DFT results

r2SCAN meta-GGA predicts that palladium silicide (PdSi) (space group C2/m, No. 12) has a calculated bandgap of 0.0 eV. Experimentally, PdSi (B31, Pnma) has a band gap of 0 eV (a metal, no gap).